DFT results

| Compound | System | Method | Ionization energy [eV] |
|---|---|---|---|
| arsenopyrite-type FeAsSe | (010) slab, film thickness 8.7 Å | DFT-HSE06 | 4.63 |